1. LiHoSe2 in R-3m, no. 166: r2SCAN root-mean-square displacement of Li along one axis at 298 K 0.199 Å, root-mean-square displacement of Ho along one axis at 298 K 0.093 Å, root-mean-square displacement of Se along one axis at 298 K 0.093 Å
2. AgTiTeO6 in C2/c: r2SCAN root-mean-square displacement of Ag along one axis at 298 K 0.086 Å, root-mean-square displacement of Ti along one axis at 298 K 0.084 Å, root-mean-square displacement of Te along one axis at 298 K 0.071 Å, root-mean-square displacement of O along one axis at 298 K 0.089 Å
3. YAg(CO3)2 in C2/c: r2SCAN root-mean-square displacement of Ag along one axis at 298 K 0.148 Å, root-mean-square displacement of Y along one axis at 298 K 0.084 Å, root-mean-square displacement of C along one axis at 298 K 0.097 Å, root-mean-square displacement of O along one axis at 298 K 0.125 Å
4. ullmannite-type PdSbS in P213: r2SCAN root-mean-square displacement of Pd along one axis at 298 K 0.084 Å, root-mean-square displacement of Sb along one axis at 298 K 0.084 Å, root-mean-square displacement of S along one axis at 298 K 0.091 Å
5. half-Heusler ZrPdPb: r2SCAN root-mean-square displacement of Zr along one axis at 298 K 0.072 Å, root-mean-square displacement of Pd along one axis at 298 K 0.075 Å, root-mean-square displacement of Pb along one axis at 298 K 0.075 Å
6. MgInGaS4 in I-4, no. 82: r2SCAN root-mean-square displacement of Mg along one axis at 298 K 0.115 Å, root-mean-square displacement of In along one axis at 298 K 0.109 Å, root-mean-square displacement of Ga along one axis at 298 K 0.101 Å, root-mean-square displacement of S along one axis at 298 K 0.107 Å
7. Ba3Sr3Bi2N2 in P63/mmc, no. 194: r²SCAN+rVV10 root-mean-square displacement of Ba along one axis at 298 K 0.112 Å, root-mean-square displacement of Sr along one axis at 298 K 0.137 Å, root-mean-square displacement of Bi along one axis at 298 K 0.109 Å, root-mean-square displacement of N along one axis at 298 K 0.099 Å
8. CaPdP2O7 in Imma: r2SCAN root-mean-square displacement of Ca along one axis at 298 K 0.096 Å, root-mean-square displacement of Pd along one axis at 298 K 0.076 Å, root-mean-square displacement of P along one axis at 298 K 0.080 Å, root-mean-square displacement of O along one axis at 298 K 0.100 Å
9. YZnF5 in C2/c, no. 15: r2SCAN root-mean-square displacement of Y along one axis at 298 K 0.078 Å, root-mean-square displacement of Zn along one axis at 298 K 0.085 Å, root-mean-square displacement of F along one axis at 298 K 0.137 Å
10. NaFeAs in P4/nmm: r2SCAN root-mean-square displacement of Na along one axis at 298 K 0.123 Å, root-mean-square displacement of Fe along one axis at 298 K 0.092 Å, root-mean-square displacement of As along one axis at 298 K 0.091 Å
11. Ta3S4 in P63/m, no. 176: r2SCAN root-mean-square displacement of Ta along one axis at 298 K 0.064 Å, root-mean-square displacement of S along one axis at 298 K 0.071 Å
12. ZrGeO4 in I41/amd, no. 141: r2SCAN root-mean-square displacement of Zr along one axis at 298 K 0.055 Å, root-mean-square displacement of Ge along one axis at 298 K 0.056 Å, root-mean-square displacement of O along one axis at 298 K 0.081 Å